First-principles data

H/4H-SiC(0001) (one H on every first-layer Si), reaction Si-H* + MoOCl4 → Si-Cl* + MoHOCl3, 0.98 nm² cell
functional: r2SCAN+rVV10
remark: on the hexagonally stacked one of this polytype's two terraces
length of the new Si-Cl bond in the product: 2.07 Å